trigonal ordered InP₀.₅Sb₀.₅ (P3m1) was studied in MACE-MPA-0 (machine-learned potential), where its G_VRH equals 19.59 GPa, its E_VRH equals 51.97 GPa, its second-order elastic constant C11 equals 74.99 GPa, its second-order elastic constant C12 equals 41.28 GPa, its second-order elastic constant C13 equals 30.24 GPa and its second-order elastic constant C33 equals 95.79 GPa.